When CoPtCu₁₀ (C2/m) is calculated with vdW-DF-cx, the magnetization M is 0.10 μ_B/atom.